Computed values

Q: What does ωB97M-V/SMD//B3LYP-D4 give for Al–O bond cleavage in Al(OH)2(H2O)-OAl(OH)2(H2O) (a cluster model of Al2O3) by NH3 in aqueous solution (3 additional explicit waters, etchant concentration 1 mol/L, via initial coordination of the entering group to the metal) (remark: this method missed its lab check; includes the metal's uptake of water; the metal may hold too few waters; forms with a further bridge, which can be much lower, were left out)?
A: The ΔG(separated reactants → reactant complex) at 25 °C is -28.5 kJ/mol, the Gibbs free energy change at 25 °C from the separated reactants to transition state 1 (Al-N bond-forming step) is 12.3 kJ/mol, the Gibbs energy with respect to the infinitely separated reactants of the intermediate with the bond intact and a new group other than water coordinated to the metal at 25 °C is -16.2 kJ/mol, the Gibbs free energy change ΔG on going from the separated reactants to the second TS (Al–O scission) at 25 °C is 21.3 kJ/mol and the product-complex free energy at 25 °C, referenced to the free reactants is 10.1 kJ/mol.

Q: What does PBE0-D3(BJ)/SMD//B3LYP-D4 give for the aqueous oxidation of the Ge-Ge bond of GeH2(GeH3)-GeH3 (a cluster model of germanium) by H2O2 with HCl (3 further explicit waters, etchant at 1 mol/L, its parts already together, one-step oxidation) (remark: this method missed its lab check)?
A: The ΔG(separated reactants → reactant complex) at 25 °C is 25.2 kJ/mol, the Gibbs energy of the transition state relative to the separated reactants (2 Ge-O bonds form, Ge-Ge breaks, O-O breaks and H transfer, 25 °C) is 137.6 kJ/mol and the product-complex free energy at 25 °C, referenced to the free reactants is -323.5 kJ/mol.

Task: estimate the PBE0-D3(BJ)/SMD//B3LYP-D4 result for the aqueous cleavage of the Si-N bond of Si(NH2)3-NHSiF3 (a cluster model of silicon nitride) by water (helped by H3PO4) (3 further explicit waters, etchant at 1 mol/L, associative path) (remark: this method missed its lab check).
Answer: ΔG(separated reactants → reactant complex) at 25 °C -9.1 kJ/mol, Gibbs free energy change at 25 °C from the separated reactants to transition state 1 (Si-O bond-forming step) 12.1 kJ/mol, Gibbs free energy of the first intermediate (adduct) relative to the separated reactants at 25 °C -12.9 kJ/mol, ΔG(IM2) relative to isolated reactants (adduct, T = 25 °C) -13.3 kJ/mol, Gibbs free energy of the third intermediate (adduct) relative to the separated reactants at 25 °C -51.6 kJ/mol and ΔG of adduct intermediate IM4 with respect to the separate reactants at 25 °C -5.1 kJ/mol

Q: What does LC-ωPBE-D3(BJ)/SMD//B3LYP-D4 give for the aqueous cleavage of the Si-O bond of Si(OH)2-O in the ring Si(OH)2O(SiH2O)2 (a cluster model of strained SiO2) by HF with H3O⁺ (3 additional explicit water molecules, 1 M preassociated etchant, associative pathway) (remark: this method missed its lab check)?
A: The ΔG(separated reactants → reactant complex) at 25 °C is 30.9 kJ/mol, the ΔG_TS1 referenced to the separate reactants (Si–F bond making and H transfer, T = 25 °C) is 65.5 kJ/mol, the Gibbs free energy of the first intermediate (adduct) relative to the separated reactants at 25 °C is 51.0 kJ/mol, the free energy of the hydrogen-transfer transition state TS2 with respect to the isolated reactants at 25 °C is 54.8 kJ/mol, the ΔG(IM2) relative to isolated reactants (adduct, T = 25 °C) is 47.0 kJ/mol and the product-complex free energy at 25 °C, referenced to the free reactants is 3.8 kJ/mol.

Q: What does ωB97M-V/SMD//B3LYP-D4 give for the HCl-mediated splitting of the Hf–O bond in the HfF3-OSi(OH)3 cluster model of hafnium silicate in aqueous media (explicit solvation by 3 extra waters, 1 molar etchant in preassociated form, bond from metal to entering group formed first) (remark: this method missed its lab check; includes the metal's uptake of water; the metal may hold too few waters; forms with a further bridge, which can be much lower, were left out)?
A: The ΔG(separated reactants → reactant complex) at 25 °C is -63.1 kJ/mol, the Gibbs free energy change at 25 °C from the separated reactants to transition state 1 (Hf-Cl bond-forming step) is -39.0 kJ/mol, the Gibbs energy with respect to the infinitely separated reactants of the intermediate with the bond intact and a new group other than water coordinated to the metal at 25 °C is -75.1 kJ/mol, the Gibbs free energy change ΔG on going from the separated reactants to the second TS (Hf–O scission) at 25 °C is -57.6 kJ/mol and the product-complex free energy at 25 °C, referenced to the free reactants is -76.1 kJ/mol.

Task: estimate the ωB97M-V/SMD//B3LYP-D4 result for the breaking in water of the silicon–oxygen bond of Si(OSiH3)2(OH)-OSiH3, a cluster mimicking SiO2, by NH2OH binding through its own oxygen (associative attack at 1 molar etchant, with 3 more water molecules included explicitly) (remark: this method missed its lab check).
Answer: ΔG(separated reactants → reactant complex) at 25 °C 27.0 kJ/mol, Gibbs free energy change at 25 °C from the separated reactants to transition state 1 (Si-O bond-forming step) 41.3 kJ/mol, Gibbs free energy of the first intermediate (adduct) relative to the separated reactants at 25 °C 31.5 kJ/mol, ΔG(IM2) relative to isolated reactants (adduct, T = 25 °C) 88.7 kJ/mol and product-complex free energy at 25 °C, referenced to the free reactants 46.3 kJ/mol

Task: estimate the LC-ωPBE-D3(BJ)/SMD//B3LYP-D4 result for the aqueous oxidation of the Si-Si bond of SiH2(OH)-SiH(SiH3)2 (a cluster model of silicon) by HO2⁻ (3 further explicit waters, etchant at 1 mol/L, multistep oxidation) (remark: this method missed its lab check).
Answer: ΔG(separated reactants → reactant complex) at 25 °C -10.4 kJ/mol, Gibbs free energy change at 25 °C from the separated reactants to transition state 1 (Si-O bond-forming step) 25.3 kJ/mol, Gibbs free energy change for forming the intermediate adduct from the separated reactants at 25 °C 9.2 kJ/mol, second transition-state free energy at 25 °C for silicon–oxygen bond formation with hydrogen transfer and cleavage of the Si–Si and O–O bonds, referenced to infinitely separated reactants 30.9 kJ/mol and product-complex free energy at 25 °C, referenced to the free reactants -512.7 kJ/mol

Task: estimate the ωB97M-V/SMD//B3LYP-D4 result for the aqueous cleavage of the Si-Si bond of SiH2(OH)-Si(SiH3)2GeH3 (a cluster model of SiGe) by water (3 further explicit waters, in pure water, direct path with no adduct) (remark: this method missed its lab check).
Answer: ΔG(separated reactants → reactant complex) at 25 °C 16.4 kJ/mol, ΔG(TS1) vs. separated reactants (Si-O forms, Si-Si breaks, H transfer, 25 °C) 77.0 kJ/mol, relative free energy of the post-cleavage intermediate carrying a new group on its center (25 °C, sum of isolated reactants set to zero) 49.2 kJ/mol, free energy of the hydrogen-transfer transition state TS2 with respect to the isolated reactants at 25 °C 52.9 kJ/mol and product-complex free energy at 25 °C, referenced to the free reactants -76.2 kJ/mol